{"formula": "LuCuO2", "sg": "R-3m", "xc": "r²SCAN", "computed least direct gap [eV]": 2.98}
{"formula": "Ga4SnSb2Te", "sg": "I-42m", "xc": "HSE06+D3", "computed least direct gap [eV]": 1.00, "computed band gap with spin-orbit coupling [eV]": 0.78, "density [g/cm³]": 5.67, "energy above competing phases [meV/atom]": 25}
{"formula": "InGaAsP", "sg": "R3m", "xc": "HSE06", "computed least direct gap [eV]": 1.11, "computed band gap with spin-orbit coupling [eV]": 1.03, "energy above competing phases [meV/atom]": 41}
{"formula": "Y3ScO6", "sg": "R-3", "xc": "HSE06", "computed least direct gap [eV]": 6.22, "computed band gap with spin-orbit coupling [eV]": 6.20}